- amorphous In-Ga-O with In:Ga = 2:1, In atom (bonded to 5 O; 3.18 Å from the defect) at interstitial H (charge -1; as H on metal; nearest metals Ga at 1.7 Å, In at 1.9 Å, Ga at 3.0 Å, In at 3.2 Å and In at 3.4 Å): HSE06 on r²SCAN geometries (remark: such values missed their lab check, which had only other elements; a learned potential made the glass; the structure isn't a minimum in HSE06; usually not the lowest form at this charge) ¹¹⁵In C_Q -273 MHz